AlB2-type LuB2: calculated and measured properties

Density. Calculations give 9.996 g/cm³ with PBEsol, 9.79 g/cm³ with r²SCAN and 9.75 g/cm³ with PBE. In the lab it is 9.76 g/cm³ (hexagonal) and 9.656 g/cm³ (X-ray density).